Calculated properties

The adsorbed product of the step O-SiMe3* + [AlMe2(OiPr)]2 → O-Al2Me3(OiPr)2* + SiMe4 (earlier: SiMe3(NMe2) binds at O-H and loses NMe2 as HNMe2) on hydroxylated α-cristobalite SiO2(101) (single silanols, 4.9 OH/nm²) (coverage 0.61 per nm²) was studied in r2SCAN on r2SCAN+rVV10 geometries (remark: the product may have lower forms), where its adsorbate-induced vacuum level shift relative to the adsorbate-free surface equals -0.39 eV.

Reacted acetylacetone (enol) (inserted into a surface Si-Si bond) on (OH + H)/Si(100)-(2×1) (one pair per dimer, all OH on one side of the row) (coverage 0.85 per nm²) was studied in r2SCAN on r2SCAN+rVV10 geometries (remark: other products may be lower), where its adsorbate-induced vacuum level shift relative to the adsorbate-free surface equals -0.11 eV.

Within r2SCAN on r2SCAN+rVV10 geometries, intact adsorbed HBr on bare (0001)-oriented β-Si3N4 surface (coverage 0.67 per nm²) (remark: the surface is metastable, as it has a lower form; at best metastable, as a reacted form is lower) is found to have an adsorbate-induced vacuum level shift relative to the adsorbate-free surface of -0.58 eV.

Reacted B2H6 (rearranged) on amorphous Al2O3 surface with OH at an areal density of 7.2 nm⁻² (coverage 0.90 per nm²) was studied in r2SCAN on r2SCAN+rVV10 geometries (remark: one small patch, and a learned potential made the glass; the surface is metastable, as it has a lower form; other products may be lower), where its adsorbate-induced vacuum level shift relative to the adsorbate-free surface equals 0.60 eV.

Within r2SCAN on r2SCAN+rVV10 geometries, reacted H2S (split into SH (on Zn) and H (on O)) on bare amorphous InGaZnO4 (coverage 0.86 per nm²) (remark: one small patch, and a learned potential made the glass; other products may be lower) is found to have an adsorbate-induced vacuum level shift relative to the adsorbate-free surface of -0.67 eV.

Within r2SCAN on r2SCAN+rVV10 geometries, intact adsorbed GaMe3 on hydroxylated monoclinic HfO2(-111), with 2.3 terminal OH and 2.3 bridging OH per nm² (coverage 0.76 per nm²) is found to have an adsorbate-induced vacuum level shift relative to the adsorbate-free surface of 0.19 eV.

Within r2SCAN on r2SCAN+rVV10 geometries, the adsorbed product of the step N-H* + WF6 → N-WF5* + HF on AlN(10-10) slab with each top Al terminated by a single NH2 and each top N by a single H (coverage 1.08 per nm²) (remark: the product may have lower forms) is found to have an adsorbate-induced vacuum level shift relative to the adsorbate-free surface of 2.23 eV.

Within r2SCAN on r2SCAN+rVV10 geometries, the adsorbed product of the step OH* + MeSO3H → O3SMe* + H2O on OH-terminated m-ZrO2(-111) (4.5 bridging OH nm⁻²) (coverage 0.75 per nm²) (remark: the product may have lower forms) is found to have an adsorbate-induced vacuum level shift relative to the adsorbate-free surface of -0.41 eV.

Within r2SCAN on r2SCAN+rVV10 geometries, reacted hexafluoroacetylacetone (enol) (split into C5HF6O2 (on Ga and O) and H (on O)) on bare β-Ga2O3(010) (coverage 0.73 per nm²) (remark: the surface is metastable, as it has a lower form; other products may be lower) is found to have an adsorbate-induced vacuum level shift relative to the adsorbate-free surface of 0.11 eV.